tetragonal SnCdSe<sub>2</sub> in No. 123, -1.2% [001] uniaxial strain | DFT (PBEsol) (remark: doubtful) | Fermi-surface average of v<sub>F</sub> 6.825 10⁵ m/s
hexagonal ZrSe in No. 194, cell parameters taken from ZrTe | DFT-LDA (remark: doubtful) | Fermi-surface average of v<sub>F</sub> 3.146 10⁵ m/s
trigonal copper(I) gallium oxide (CuGaO<sub>2</sub>) in No. 156, cell parameters taken from CuAlO<sub>2</sub> | LDA+U | Fermi-surface average of v<sub>F</sub> 1.200 10⁵ m/s
L11 NiCu | DFT (PBEsol) | Fermi-surface average of v<sub>F</sub> 3.601 10⁵ m/s
LiAu3 in Pm-3m | DFT-LDA | Fermi-surface average of v<sub>F</sub> 8.096 10⁵ m/s
trigonal InGaNSb in No. 156, (0001) biaxial strain, ε = +1% | DFT (PBEsol) (remark: doubtful) | Fermi-surface average of v<sub>F</sub> 4.207 10⁵ m/s
YTe in Fm-3m, on the lattice of LaTe | DFT (PBE) (remark: doubtful) | Fermi-surface average of v<sub>F</sub> 6.386 10⁵ m/s
rhombohedral ReSSe in No. 160 | r2SCAN+D3(BJ) | Fermi-surface average of v<sub>F</sub> 2.280 10⁵ m/s
orthorhombic Mo<sub>2</sub>RhPt in No. 25, (100) biaxial strain, ε = +1.6% | RPBE (remark: doubtful) | Fermi-surface average of v<sub>F</sub> 4.080 10⁵ m/s
rhombohedral PtCoOSe in No. 160 | DFT (PBEsol) | Fermi-surface average of v<sub>F</sub> 3.009 10⁵ m/s
L12 PdCu<sub>3</sub>, initial space group P4/mmm, form 2 | r2SCAN meta-GGA (remark: doubtful) | Fermi-surface average of v<sub>F</sub> 6.783 10⁵ m/s
cubic AgPb<sub>3</sub> in No. 221 | DFT (PBEsol) (remark: doubtful) | Fermi-surface average of v<sub>F</sub> 5.473 10⁵ m/s
hexagonal AgSn in No. 194 | WC (remark: doubtful) | Fermi-surface average of v<sub>F</sub> 10.93 10⁵ m/s
InBi in P4/nmm, +0.5% biaxial strain in the (001) plane | DFT (PBE) (remark: doubtful: the k-mesh, or the interpolation on it, may be too coarse) | Fermi-surface average of v<sub>F</sub> 6.193 10⁵ m/s
trigonal MnFeTe<sub>2</sub> in No. 164, +1% strain along the [0001] axis, no transverse cell relaxation | DFT-LDA | Fermi-surface average of v<sub>F</sub> 2.899 10⁵ m/s | maximum spin magnetic moment on a single atom 4.012 μB
rhombohedral EuSrNF in No. 160 | DFT (PBEsol) | Fermi-surface average of v<sub>F</sub> 1.118 10⁵ m/s | maximum spin magnetic moment on a single atom 6.536 μB
Ag3Zn in Pm-3m, on the lattice of Hg3Zn | TPSS (remark: doubtful) | Fermi-surface average of v<sub>F</sub> 10.34 10⁵ m/s
trigonal platinum(IV) selenide (PtSe<sub>2</sub>) in No. 164, cell parameters taken from PtS<sub>2</sub> | PBE+D3(BJ) (remark: doubtful) | Fermi-surface average of v<sub>F</sub> 5.039 10⁵ m/s
tetragonal NiAgCo<sub>2</sub> in No. 123 | DFT (PBE) (remark: doubtful) | Fermi-surface average of v<sub>F</sub> 2.402 10⁵ m/s
EuSe in Fm-3m | r2SCAN meta-GGA | Fermi-surface average of v<sub>F</sub> 1.670 10⁵ m/s | maximum spin magnetic moment on a single atom 6.531 μB [observed: ordered moment 6.96 μB (NaCl type, for Eu, extrapolated to 0 K)]
orthorhombic mercuric sulfide (HgS) in No. 63, cell parameters taken from PbS | rev-vdW-DF2 | Fermi-surface average of v<sub>F</sub> 2.829 10⁵ m/s
cubic indium metal (In) in No. 229 | DFT-LDA (remark: doubtful) | Fermi-surface average of v<sub>F</sub> 13.64 10⁵ m/s
Li2AgPd in Fm-3m | DFT-LDA (remark: doubtful) | Fermi-surface average of v<sub>F</sub> 9.317 10⁵ m/s
cubic bismuth antimonide (BiSb) in No. 221 | rSCAN | Fermi-surface average of v<sub>F</sub> 13.20 10⁵ m/s
1T-germanium(IV) selenide, cell parameters taken from SnSe<sub>2</sub> | rev-vdW-DF2 | Fermi-surface average of v<sub>F</sub> 3.135 10⁵ m/s
CsCl-type AlIr | r2SCAN meta-GGA | Fermi-surface average of v<sub>F</sub> 5.100 10⁵ m/s
ZnGeS₂ in P4mm, fixed ZnSnS₂ cell | rev-vdW-DF2 | Fermi-surface average of v<sub>F</sub> 4.435 10⁵ m/s
cubic Cr<sub>3</sub>Ge in No. 221, (111) biaxial strain, ε = -2.25% | PBEsol+SOC | Fermi-surface average of v<sub>F</sub> 2.325 10⁵ m/s
hexagonal manganese monoarsenide (MnAs) in No. 194, initialized in the wurtzite phase | r2SCAN meta-GGA (remark: not the ground state; doubtful) | Fermi-surface average of v<sub>F</sub> 6.885 10⁵ m/s
cubic AuSn<sub>3</sub> in No. 221 | LDA (VWN) | Fermi-surface average of v<sub>F</sub> 8.497 10⁵ m/s
orthorhombic FeCoPtNi in No. 47, +2% strain along the [010] axis, no transverse cell relaxation | DFT (PBE) (remark: doubtful) | Fermi-surface average of v<sub>F</sub> 3.510 10⁵ m/s
orthorhombic WSi in No. 65 | r2SCAN meta-GGA (remark: doubtful) | Fermi-surface average of v<sub>F</sub> 8.622 10⁵ m/s